{"compound": "AgTa3O8", "space_group": "Ibam", "method": "r2SCAN", "maximum directional lattice thermal conductivity at 300 K from the Boltzmann transport equation with r2SCAN [W/(m K)]": 3.82}
{"compound": "Cu2ZnGeSeS3", "space_group": "Cm", "method": "r2SCAN", "maximum directional lattice thermal conductivity at 300 K from the Boltzmann transport equation with r2SCAN [W/(m K)]": 7.94}